DFT results

Crystal; Symmetry; Case; Functional; Remark; Result
MgMnO2; P4/mmm; -; PBEsol; not the ground state; net moment 0.8 μB per atom
AlCu₂Ag; F4̄3m; -; PBE; -; volume 14 Å³ per atom
NbLi₂SbO₆; R3; on the lattice of Li2NbBiO6; HSE06@PBE; -; calculated band gap 4.4 eV
CoPd; Pmmn; +1.5% biaxial strain in the (010) plane, other dimensions held; MEAM (force field); doubtful: it relaxed to a cell whose proportions differ from the given one's by over 8%; "energy relative to the unstrained cell 10.96 meV/atom; mean in-plane stress, positive in tension 8.560 GPa"